PBEsol, on the structure from r2SCAN+U predicts that SrFeP2O7 (space group P2_1/c, #14) has an electronic dielectric constant calculated with PBEsol of 3.34. PBEsol, on the structure from r2SCANh gives Lu2W3O12 (space group Pba2, #32) an electronic dielectric constant calculated with PBEsol of 3.38.